rock-salt MgSe (Fm-3m) | AM05 (remark: doubtful: it includes the strain energy of another functional's geometry) | energy relative to the NiAs-type phase: -7.07 meV per atom
ScTe (P4/nmm) | WC (remark: doubtful: it includes the strain energy of another functional's geometry) | energy relative to the NiAs-type phase: 48.80 meV per atom
VP (P-6m2) | PET-MAD-S 1.6 (machine-learned potential) | energy relative to the NiAs-type phase: 2.00 meV per atom